Computed values

WO₂F₂ (space group Pmc2₁) was studied in DFT-HSE06, where its calculated least direct gap equals 4.82 eV. Na₂NiVF₇ (space group Imma) was studied in DFT-HSE06, where its calculated least direct gap equals 3.65 eV, its density equals 3.42 g/cm³ and its energy above competing phases equals 1 meV/atom.